{"formula": "amorphous Ga-Zn oxide (Ga:Zn = 1:1)", "case": "O atom (bonded to 2 Ga and 1 Zn; 3.38 Å from the defect) at interstitial H (charge -1; as H on metal; nearest metals Zn at 1.6 Å, Zn at 1.8 Å, Ga at 3.1 Å, Ga at 3.1 Å and Zn at 3.3 Å)", "xc": "HSE06 on r2SCAN geometries", "remark": "such values missed their lab check; a learned potential made the glass; usually not the lowest form at this charge", "¹⁷O C_Q [MHz]": 5.91}
{"formula": "amorphous indium-zinc oxide (1:1 In:Zn)", "case": "O atom (bonded to 3 In and 1 Zn at 2.02 to 2.37 Å), no defects, quench #6", "xc": "LAK on r2SCAN geometries", "remark": "such values missed their lab check; a learned potential made the glass", "¹⁷O C_Q [MHz]": 3.03}
{"formula": "non-crystalline In–Ga–Zn oxide with [In]:[Ga]:[Zn] = 3:2:1", "case": "O atom (bonded to 1 In and 2 Ga; 2.94 Å from the defect) at an O vacancy (charge +2; the missing O was bonded to 4 In; nearest metals In at 2.4 Å, In at 2.4 Å, In at 2.6 Å, In at 2.7 Å and Ga at 3.3 Å)", "xc": "DFT (r2SCAN)", "remark": "such values missed their lab check; a learned potential made the glass; includes a lasting rearrangement of the glass", "¹⁷O C_Q [MHz]": 5.68, "EFG tensor asymmetry": 0.67}
{"formula": "amorphous gallium-zinc oxide (5:1 Ga:Zn)", "case": "O atom (bonded to 2 Ga and 2 Zn; 2.82 Å from the defect) at interstitial H (charge -1; as a hydroxyl; nearest metals Ga at 2.4 Å, Zn at 2.5 Å, Zn at 2.5 Å, Ga at 2.6 Å and Ga at 2.7 Å)", "xc": "HSE06 on r2SCAN geometries", "remark": "such values missed their lab check; a learned potential made the glass; metals trap two of the electrons; includes a lasting rearrangement of the glass; the sign means little, as η is near 1", "¹⁷O C_Q [MHz]": 3.13}